DFT results

At the HSE06-D3//r2SCAN+rVV10 level, OH adsorbed on fluorinated anatase TiO2(001), with 4.7 terminal F per nm² (coverage 0.78 per nm², intact) (remark: not checked against measurements; the real surface's reconstruction is left out) shows an E_ads (negative for stable adsorption) of -0.69 eV.